Simulation summary

Ge (space group Fd-3m), interstitial Cu at the extrinsic stacking fault on (111), charge +1, relative to its lowest site in the bulk / r²SCAN (VASP) (remark: not checked against measurements) / site energy (10.2 Å from the fault's middle, beside 4 Ge): 0.066 eV / site energy (11.5 Å from the fault's middle, beside 6 Ge): 0.007 eV
SiC (space group P6₃mc), Ge substituting for Si at the (0001) stacking fault, (4,1) in Zhdanov notation,, 4H, Zhdanov symbol read toward the Si-face, q = 0, referenced to its hexagonal site in bulk / r²SCAN (VASP) (remark: not checked against measurements) / site energy (0.3 Å from the fault's middle towards the cation face, in cubic stacking): 0.020 eV / site energy (2.2 Å from the fault's middle towards the anion face, in cubic stacking): 0.018 eV / site energy (2.8 Å from the fault's middle towards the cation face, in hexagonal stacking): 0.001 eV / site energy (4.7 Å from the fault's middle towards the anion face, in cubic stacking): 0.031 eV / site energy (9.8 Å from the fault's middle towards the anion face, in cubic stacking): 0.034 eV
GaAs (space group F-43m), substitutional Zn on the Ga sublattice at an anti-phase boundary on (110), slid along the fault plane from the ideal geometry, net charge -1, vs. the equivalent bulk site / HSE06 on r²SCAN geometries (VASP) (remark: not checked against measurements) / site energy (0.9 Å from the fault's middle, beside 1 Ga and 3 As): 0.270 eV / site energy (3.0 Å from the fault's middle, beside 4 As): -0.054 eV